RPBE gives W self-diffusion along the Σ13 (510)[001] symmetric tilt grain boundary in bcc W (remark: the same calculation in r2SCAN missed its lab check) a tungsten vacancy formation energy of 1.59 eV and an E_f(W_i) of 1.80 eV.